Simulation summary

## monoclinic AgSeO3 (space group P21/m)
r²SCAN+rVV10 results
heat of formation: -0.50 eV per atom